Simulation summary

HfN4Ti4 (I4/m, No. 87) by r2SCAN → energy of formation -1.8 eV per atom
V0.75Sc0.25B2 (P6/mmm, No. 191), randomly substituted solid solution by r2SCAN → energy of formation -0.8 eV per atom
CrH2P3O10·2H2O (P2/c, No. 13) by r2SCAN+U+rVV10 → energy of formation -1.9 eV per atom
I6InPa (C2/m, No. 12) by r2SCAN+rVV10 → energy of formation -0.9 eV per atom
Y0.25Ca0.75PtGe2 (Immm), random alloy by r2SCAN → energy of formation -0.8 eV per atom
C3Hf2Nb (P-3m1, No. 164) by r2SCAN → energy of formation -1.0 eV per atom
Sc0.5Ta0.5CoGe (Pnma, No. 62), randomly substituted solid solution by r2SCAN → energy of formation -0.5 eV per atom
Al0.625Mo0.375P (F-43m, No. 216), randomly substituted solid solution by r2SCAN (remark: The cell didn't keep the structure that is given, since its atoms lie 0.36 Å (rms) from their sites, so its values are those of a distorted form) → energy of formation -0.4 eV per atom
Cu2Hg0.5Mn0.5SnS4 (I-42m, No. 121), randomly substituted solid solution by r2SCAN → energy of formation -0.5 eV per atom
Ag2GaAlS4 (I-4) by r2SCAN → energy of formation -0.8 eV per atom
Sn0.119Ge0.881O2 (P42/mnm), random alloy by r2SCAN → energy of formation -1.8 eV per atom
Bi4O11V2 (Cm, No. 8) by r2SCAN → energy of formation -1.9 eV per atom